DFT results

orthorhombic Rb4Au2SbP [Amm2, no. 38] / r²SCAN+rVV10 / nearest neighbours (Au–P) 2.39 Å / nearest neighbours (Au–Sb) 2.66 Å / nearest neighbours (Rb–Rb) 3.46 Å / nearest neighbours (Rb–P) 3.53 Å
monoclinic Ba2CaF8 [Cm, no. 8] / DFT-r2SCAN / bulk modulus 55 GPa
monoclinic Bi4O5Br2 [P21, no. 4] / r²SCAN shifted to the HSE06 gap + spin-orbit coupling / refractive index at long wavelengths 2.33 / electronic permittivity 5.42 / refractive index at 589 nm 2.45 / birefringence at long wavelengths 0.082 / birefringence at 589 nm 0.101 / Abbe number 14
monoclinic Cs2AcBiSe4 [P2/m, no. 10] / r²SCAN+rVV10 / field gradient Vzz (Bi) -3.40 ×10²¹ V/m² / field gradient's asymmetry (Bi) 0.94 / quadrupole coupling size (Bi) 34.7 MHz / highest NQR line (Bi) 5.35 MHz / field gradient Vzz (Ac) 13.1 ×10²¹ V/m² / field gradient's asymmetry (Ac) 0.38
orthorhombic Ni5AlAs2 [Immm, no. 71] / DFT-r2SCAN / interband ε2 (0.5 eV) 64 / interband ε2 (0.75 eV) 58 / interband ε2 (1 eV) 36 / interband ε2 (1.25 eV) 30 / interband ε2 (1.5 eV) 23 / interband ε2 (2 eV) 15
Mn(SeO3)2 [P21/c] / r²SCAN+U / mean Bader basin volume (Mn) 6.6 Å³ / mean Bader basin volume (Se) 15.3 Å³ / mean Bader basin volume (O) 14.7 Å³
SrLa2SnO [P4/mmm] / r²SCAN+rVV10 / nearest neighbours (La–O) 2.52 Å / nearest neighbours (Sr–O) 2.55 Å / nearest neighbours (Sr–Sn) 3.56 Å
Y4NiAu3 [Pmm2] / DFT-r2SCAN / volume 23 Å³ per atom
CaSc2Ga6 [Immm] / DFT-r2SCAN / absorption of a small sphere in water (400 to 700 nm) 9.6 μm²/μm³ / absorption of a small sphere in water (700 to 1350 nm) 3.1 μm²/μm³
rhombohedral ordered Hf0.5Zr0.5N [R-3m, no. 166] / DFT-r2SCAN / daylight through a 10 nm film 61 % / width of hyperbolic range 0.00 eV / mean interband ε2 from 800 to 2500 nm 24
cubic WAl6Ge [Pm-3, no. 200] / DFT-r2SCAN / elastic constant (C11) 275 GPa / elastic constant (C12) 50.8 GPa / elastic constant (C44) 92.7 GPa
tetragonal Nb2Co2AlSb [I-42d, no. 122] / DFT-HSE06 / calculated least direct gap 1.21 eV / calculated band gap with spin-orbit coupling 1.17 eV / calculated least direct gap with spin-orbit coupling 1.18 eV
hexagonal K6CoS4 [P63mc, no. 186] / r²SCAN+rVV10 / calculated least direct gap 1.57 eV
SrCo2Fe(PO4)3 [Imma] / DFT-HSE06 / calculated band gap 2.7 eV
monoclinic C10H10Cd2N4O10 [P21/c, no. 14] / r²SCAN+rVV10 / bulk over shear modulus 2.39 / longitudinal sound speed 4.19 km/s / transverse sound speed 2.17 km/s / mean sound speed 2.43 km/s / Debye temperature 339 K / minimum lattice thermal conductivity 1.0 W/(m K)
monoclinic KLiInBr3 [P21/m, no. 11] / r²SCAN + spin-orbit coupling / r2SCAN gap with the coupling 3.33 eV
Zr4Bi2AsP [P-3m1] / DFT-r2SCAN / states at the Fermi level per eV per atom of its element (Zr 4d) 0.49 / states at the Fermi level per eV per atom of its element (Bi 6s) 0.006 / states at the Fermi level per eV per atom of its element (Bi 6p) 0.049 / states at the Fermi level per eV per atom of its element (As 4s) 0.00 / states at the Fermi level per eV per atom of its element (As 4p) 0.022 / states at the Fermi level per eV per atom of its element (P 3p) 0.022
monoclinic La6RuIr2Br3 [C2/m, no. 12] / r²SCAN+rVV10 / states at the Fermi level per eV per atom of its element (La 5d) 0.50 / states at the Fermi level per eV per atom of its element (La 4f) 0.040 / states at the Fermi level per eV per atom of its element (Ru 4d) 0.085 / states at the Fermi level per eV per atom of its element (Ir 5d) 0.057 / states at the Fermi level per eV per atom of its element (Br 4p) 0.032
monoclinic (Br5)(AsF6) [C2/c, no. 15] / r²SCAN+rVV10 / energy above hull 30 meV/atom / cohesive energy 2.59 eV/atom / density 3.31 g/cm³
monoclinic Bi3AsSe3 [P21/m, no. 11] / r²SCAN+rVV10 / hydrostatic bulk modulus 27.9 GPa
orthorhombic Na2Pd3S4 [Fddd, no. 70] / DFT-r2SCAN / hole mass (along a) 1.6 m_e / hole mass (along b) 1.6 m_e / hole mass (along c) 7.5 m_e
rhombohedral Na3Dy3SnSe8 [R-3m, no. 166] / r²SCAN+rVV10 shifted to the HSE06 gap / refractive index at 589 nm (across c) 2.85 / refractive index at 589 nm (along c) 2.45
tetragonal Ti2MoGe2 [P4/mbm, no. 127] / DFT-r2SCAN / electrons per atom (filled shells, Ti 3d) 2.9 / band centre from the Fermi level (filled shells, Ti 3d) -2.13 eV / electrons per atom (filled shells, Mo 4d) 5.4 / band centre from the Fermi level (filled shells, Mo 4d) -2.15 eV / electrons per atom (filled shells, Ge 4s) 1.3 / band centre from the Fermi level (filled shells, Ge 4s) -9.75 eV
monoclinic MgPdGa6 [C2/m, no. 12] / DFT-r2SCAN / width of hyperbolic range 0.00 eV / mean interband ε2 from 800 to 2500 nm 73